MgPt7In2P2 in I4/mmm by r2SCAN => DOS at E_F with SOC 0.36 per eV per atom